DFT results

## bare (111)-oriented iridium surface, C atom (in C2H6B; bonded to 3 H and B, and to Ir of the surface) of reacted BMe3 (split into C2H6B (on Ir) and CH3 (on Ir)), coverage 0.98 per nm²
PBEsol ΔSCF on r2SCAN+rVV10 geometries results
remark: not checked against measurements; other products may be lower
core-level C 1s binding-energy shift (relative to C bonded to 3 H and B in gaseous BMe3, after adding the adsorbate-free surface's work function): -0.76 eV

## hydroxylated α-cristobalite SiO2(101) (single silanols, 4.9 OH/nm²), C atom (in C2H4O; bonded to 3 H and C) of reacted MeCHO (turned into C2H5O2 (with OH from the slab, on Si)), coverage 0.61 per nm²
PBEsol ΔSCF on r2SCAN+rVV10 geometries results
remark: not checked against measurements; other products may be lower
core-level C 1s binding-energy shift (relative to C bonded to 3 H and C in gaseous MeCHO): -0.91 eV

## TiN(100) (clean surface), C atom (bonded to 3 F and C) of intact adsorbed CF3COOH, coverage 0.86 per nm²
PBEsol ΔSCF on r2SCAN+rVV10 geometries results
remark: not checked against measurements; at best metastable, as a reacted form is lower
core-level C 1s binding-energy shift (relative to C bonded to 3 F and C in gaseous CF3COOH, after adding the adsorbate-free surface's work function): -3.63 eV

## bare amorphous InGaZnO4, C atom (in C4H10Al; bonded to 3 H and C; C-C 1.53 Å) of reacted AlEt3 (split into C4H10Al (on O) and C2H5 (on Ga)), coverage 0.86 per nm²
HSE06 ΔSCF on r2SCAN+rVV10 geometries results
remark: not checked against measurements; one small patch, and a learned potential made the glass; other products may be lower
core-level C 1s binding-energy shift (relative to C bonded to 3 H and C in gaseous AlEt3): -0.67 eV

## Si(100)-(2×1), with one OH and one H on each dimer, and every OH on the same side of the row, C atom (in C5H9N2, which has no bond to the surface; bonded to H and 2 N) of reacted 1,3-dimethylimidazol-2-ylidene (turned into C5H9N2 (with H from the slab, with no bond to the surface)), coverage 0.85 per nm²
r2SCAN ΔSCF on r2SCAN+rVV10 geometries results
remark: not checked against measurements; other products may be lower; less sure, as electrons probably drifted into a level that the hole pulls down
core-level C 1s binding-energy shift (relative to C bonded to 2 N in gaseous IMe): 1.87 eV
final-state (screening) part of the C 1s shift (relative to C bonded to 2 N in gaseous IMe): -1.21 eV

## RuAl(110) (clean surface), C atom (bonded to H, C and 2 Co) of intact adsorbed dicobalt hexacarbonyl tert-butylacetylene, coverage 1.00 per nm²
RPBE ΔSCF on r2SCAN+rVV10 geometries results
remark: not checked against measurements; at best metastable, as a reacted form is lower
core-level C 1s binding-energy shift (relative to C bonded to H, C and 2 Co in gaseous CCTBA, after adding the adsorbate-free surface's work function): -1.99 eV

## a-HfO2 (6.7 OH/nm²), C atom (bonded to 3 H and Al; C-Al 1.96 Å) of intact adsorbed AlMe3, coverage 0.84 per nm²
r2SCAN ΔSCF on r2SCAN+rVV10 geometries results
remark: not checked against measurements; one small patch, and a learned potential made the glass; a bond of the surface opens
core-level C 1s binding-energy shift (relative to C bonded to 3 H and Al in gaseous AlMe3): -1.71 eV
initial-state part of the C 1s shift (relative to C bonded to 3 H and Al in gaseous AlMe3): -0.96 eV
final-state (screening) part of the C 1s shift (relative to C bonded to 3 H and Al in gaseous AlMe3): -0.75 eV

## C [Fd-3m], N on C's site next to a vacancy of C, charge +1, atom: C with 1 N at 1.48 Å and 3 C at 1.53 to 1.55 Å, 1.5 Å from the defect
HSE06 ΔSCF on r2SCAN geometries results
remark: such values missed their lab check
core-level C 1s binding-energy shift (relative to the perfect crystal): 1.34 eV

## SiO2/4H-SiC (polar faces, model 3), C atom (bonded to 4 Si at 1.80 to 1.88 Å; 2.6 Å from the defect's centre; 1.5 Å into the 4H-SiC from the interface at the Si face (0001) of 4H-SiC) at a C dangling bond (backed by three Si, a C adatom on the hollow site) (charge -1; 0.4 Å into the amorphous SiO2 from the interface at the Si face (0001) of 4H-SiC) in a stack
PBEsol ΔSCF on HSE06 geometries results
remark: atoms' shifts narrowly missed their lab check; one small model of the interface
core-level C 1s binding-energy shift (relative to the mean line inside the 4H-SiC without the defect): -1.21 eV
initial-state part of the C 1s shift (relative to the mean line inside the 4H-SiC without the defect): -1.34 eV
final-state (screening) part of the C 1s shift (relative to the mean line inside the 4H-SiC without the defect): 0.13 eV

## bare Mo(110), C atom (bonded to 2 H and 2 C; one of 2 alike) of intact adsorbed Ru(EtCp)2, coverage 0.89 per nm²
r2SCAN ΔSCF on r2SCAN+rVV10 geometries results
remark: not checked against measurements; partly dissociated, with a bond stretched by over 18%
core-level C 1s binding-energy shift (relative to C bonded to 2 H and 2 C in gaseous Ru(EtCp)2, after adding the adsorbate-free surface's work function): -0.30 eV
initial-state part of the C 1s shift (relative to C bonded to 2 H and 2 C in gaseous Ru(EtCp)2, after adding the adsorbate-free surface's work function): 1.52 eV
final-state (screening) part of the C 1s shift (relative to C bonded to 2 H and 2 C in gaseous Ru(EtCp)2, after adding the adsorbate-free surface's work function): -1.82 eV

## bare (111)-oriented copper surface, C atom (bonded to H and 2 C, and to Cu of the surface; one of 2 alike) of intact adsorbed MgCp2, coverage 1.14 per nm²
PBEsol ΔSCF on r2SCAN+rVV10 geometries results
remark: not checked against measurements; partly dissociated, with a bond stretched by over 18%; at best metastable, as a reacted form is lower
core-level C 1s binding-energy shift (relative to C bonded to H, 2 C and Mg in gaseous MgCp2, after adding the adsorbate-free surface's work function): -1.33 eV

## bare (0001)-oriented cobalt surface, C atom (in CH3; bonded to 3 H, and to 3 Co of the surface) of reacted AlMe2Cl (split into CH3Al (on Co), CH3 (on Co) and Cl (on Co)), coverage 1.19 per nm²
PBEsol ΔSCF on r2SCAN+rVV10 geometries results
remark: not checked against measurements; other products may be lower
core-level C 1s binding-energy shift (relative to C bonded to 3 H and Al in gaseous AlMe2Cl, after adding the adsorbate-free surface's work function): -0.96 eV